Calculated properties

Compound  Symmetry  Case  Theory  Volume per atom [Å^3/atom]
InGaS3  Cmc21  -1.5% biaxial strain in the (010) plane  rVV10  22.7
ordered CdS0.75Se0.25  I4/mmm, tetragonal  -  AM05  20.5